Q: What does r2SCAN+rVV10 give for the reaction HfCl4 → HfCl3* + Cl* at a full inhibitor layer of 2,2,6,6-tetramethyl-3,5-heptanedione (enol) (bound by Hthd → C11H19O2* + ½ H2; 1.9 per nm²), less one molecule per cell, on clean Ru(0001) surface (1.57 nm² supercell)?
A: The reacting Hf-Cl distance at the transition state is 3.08 Å, the reacting Hf-Ru distance at the transition state is 2.92 Å and the reacting Cl-Ru distance at the transition state is 2.44 Å.

Task: estimate the r2SCAN+rVV10 result for the reaction HfCl4 → HfCl3* + Cl* at a full inhibitor layer of 1,2-ethanedithiol (bound by ethanedithiol → C2H4* + 2 S* + H2; 2.0 per nm²) on clean W(110) surface (1.48 nm² supercell) (remark: an unconfirmed saddle; the inhibitors move aside, over an unknown barrier).
Answer: reacting Hf-Cl distance at the transition state 3.21 Å and reacting Cl-W distance at the transition state 2.48 Å